formula & space group & case & functional & remark & result \\
\hline
Ta$_{3}$CN$_{2}$ & #44 & point defect $\mathrm{Si_{C}}$ (site 2 of 2), with 16.7% silicon & PBEsol & - & density of states within about 0.4 eV of the Fermi level 0.410 states/eV per atom \\
Zn$_{4}$Cd$_{2}$S$_{3}$TeSe$_{2}$ & #8 & - & Stillinger-Weber (force field) & - & volume 23.8 Å³ per atom \\
GaInNAs & #156 & - & PBEsol & - & density of states within about 0.4 eV of the Fermi level 0.090 states/eV per atom \\
Pt$_{3}$GeSi & #63 & point defect $\mathrm{Sn_{Ge}}$, 1/6 substitution & PBE & - & density of states within about 0.4 eV of the Fermi level 0.328 states/eV per atom \\
Al$_{6}$NiRu(11-20) slab & #187 & 4.2-Å-thick slab & r2SCAN & - & work function 4.38 eV \\
In2Ga2Se3Te & P3m1 & Sn substituting for Ga (site 2 of 2), 1 in 8 & optB86b-vdW & doubtful: it includes the strain energy of another functional's geometry & substitution energy 0.85 eV \\
wurtzite boron nitride(10-10) slab & - & 4.4-Å-thick slab & PET-OMat-S (machine-learned potential) & - & surface energy -0.39 J/m² \\
Sn2Si2SSe7 & P1 & - & r²SCAN+D3(BJ) & doubtful & hole mass (harmonic mean over directions) 0.741 m_e \\